Nb₂NiSb in P2₁/m
functional: HISS
cell volume per atom: 16.9 A^3/atom

Cd2InSbO6 in R3, on the lattice of Mg2InSbO6
functional: hybrid DFT (HSE06)
calculated minimum direct band gap: 3.317 eV

ordered CdW₀.₅Mo₀.₅N₂ in P6̄m2, at the lattice parameters of Zn₂WMoN₄
functional: DFT (r2SCAN)
calculated minimum direct band gap: 1.625 eV

MnFe2Pt2Ni5 in P4mm, -2.4% uniaxial strain along [001]
functional: DFT (PBEsol)
lattice parameter along the a axis: 2.644 Å
cell parameter along the c axis: 16.92 Å
volumetric mass density: 11.94 g cm⁻³
average nearest-neighbor distance ⟨dNN⟩: 2.487 Å
minimum first-shell coordination distance d_min of Fe: 2.442 Å
maximum first-shell bond length around iron: 2.644 Å

CoPtSi₂Ti₂ in R3m
functional: DFT (r2SCAN)
volumetric mass density: 7.107 g cm⁻³
average nearest-neighbor distance ⟨dNN⟩: 2.403 Å
lattice parameter along the a axis: 4.007 Å
cell parameter along the c axis: 20.46 Å
average distance from the Pt site to its 7 nearest neighbors: 2.511 Å

Pt₅SiZn in P4/mmm
functional: hybrid DFT (HSE06)
calculated band-gap energy: 0.00 eV

MnTe in P4₂/mnm, at the lattice parameters of ZnTe
functional: hybrid DFT (HSE06)
maximum site-projected spin moment: 4.480 Bohr magnetons
experiment: unstrained MnTe (NiAs type, P63/mmc): ordered moment 5 μB (for Mn)

AuPS₂ in Pm
functional: r2SCAN+D3(BJ)
isotropic shear modulus μ (Hill approximation): 17.63 GPa
Hill-averaged Young's modulus: 44.62 GPa
isotropic Poisson ratio (VRH): 0.266

Ca3FeRuO8 in R3m, on the lattice of Ba3FeRuO8
functional: DFT (PBEsol)
DOS within ~0.4 eV of EF: 0.403 states/eV per atom
DOS spin polarization near EF: 16.32 %
maximum site-projected spin moment: 2.934 Bohr magnetons

Ir2NiCuAl4 in Amm2
functional: PET-OMat-S (machine-learned potential)
isotropic shear modulus μ (Hill approximation): 74.40 GPa
Hill-averaged Young's modulus: 195.8 GPa
isotropic Poisson ratio (VRH): 0.316
polycrystalline P-wave velocity: 5.365 km s⁻¹
transverse wave speed cT in a polycrystalline solid: 2.781 km s⁻¹
Debye temperature ΘD from the average sound velocity: 391.6 K

O₆PbSn₂Sr in I4̄2m, +3% isotropic strain within the (100) plane
functional: LAK
electron effective mass: 0.39 mₑ

ZrFe2Sn in Fm-3m
functional: DFT (r2SCAN)
B0: 187 GPa

AlCuSSe in Pc, ordered, space group P1, 50% unlike pairs
functional: DFT (PBEsol)
remark: doubtful: it relaxed to a cell whose proportions differ from the given one's by over 8%
calculated band-gap energy: 1.34 eV

Al₅Ni in P3̄m1
functional: EAM (force field)
B0: 76 GPa

TiBr2I2 in Cmmm, +5.4% shear strain between [001] and [100]
functional: HSE06+D3
calculated minimum direct band gap: 1.278 eV
directionally averaged hole effective mass (harmonic mean): 1.485 mₑ
E(ε) − E(0): 0.992 meV atom⁻¹
shear stress component: 0.171 GPa

InNi₉Sn₂ in P6̄m2
functional: DFT (PBEsol)
E_form: 0.32 eV/atom

Ga₂O₅Si in Pnma
functional: DFT (r2SCAN)
electron effective mass: 0.36 mₑ

SnSi6C2Ge5 in R3m, at 4.5 GPa
functional: DFT (r2SCAN)
lattice parameter along the a axis: 3.706 Å
cell parameter along the c axis: 63.95 Å
volumetric mass density: 4.418 g cm⁻³
average nearest-neighbor distance ⟨dNN⟩: 2.174 Å
minimum first-shell coordination distance d_min of Si: 1.871 Å
maximum first-shell bond length around silicon: 2.352 Å

V6IrCo in I4/mmm
functional: DFT (r2SCAN)
E_form: -0.29 eV/atom

Co₄FePt₆Rh in Pmm2
functional: DFT (r2SCAN)
remark: doubtful: it includes the strain energy of another functional's geometry
E_form: -0.16 eV/atom

Pb4HgSe5 in R-3m
functional: DFT (r2SCAN)
E_form: -0.55 eV/atom

CoNi₂Si₄V₂ in P3m1
functional: SCAN+rVV10
net magnetic moment μ: 0.17 μ_B/atom

Mo5Cu in C2/m
functional: SevenNet-0 (machine-learned potential)
E_form: 0.15 eV/atom

Rb2NbBr6 in C2/m
functional: DFT (r2SCAN)
E_form: -1.63 eV/atom

dry ice (CO₂), +3% strain along [110], no Poisson relaxation
functional: HSE06+D3
electron effective mass: 0.71 mₑ

CaO2 in I41/amd
functional: MACE-MPA-0 (machine-learned potential)
E_form: -1.54 eV/atom
experiment: CaO2 (I4/mmm): formation enthalpy -157.5 kcal/mol

BaGeIr in P4/nmm
functional: PET-MAD-S 1.6 (machine-learned potential)
remark: without LO-TO splitting
maximum zone-center phonon frequency (no LO-TO splitting): 232 1/cm

In2Ga3P5 in Imm2, -1.6% biaxial strain in the (100) plane
functional: DFT (r2SCAN)
directionally averaged hole effective mass (harmonic mean): 0.241 mₑ
E(ε) − E(0): 6.196 meV atom⁻¹
average in-plane normal stress (+ tensile, − compressive): -2.817 GPa

hexaiodobenzene (C₆I₆), -1.5% isotropic strain within the (001) plane
functional: r2SCAN+D3(BJ)
directionally averaged hole effective mass (harmonic mean): 1.231 mₑ
E(ε) − E(0): 1.008 meV atom⁻¹
average in-plane normal stress (+ tensile, − compressive): -0.452 GPa

ZrIr in P4/mmm
functional: DFT (LDA)
B0: 230 GPa

NbSe₄W in Pm
functional: DFT (r2SCAN)
remark: doubtful: it includes the strain energy of another functional's geometry
E_form: -0.79 eV/atom

CoFeMnPt in Imm2, uniaxial strain ε = -3.6% along [100]
functional: DFT (PBEsol)
calculated band-gap energy: 0.00 eV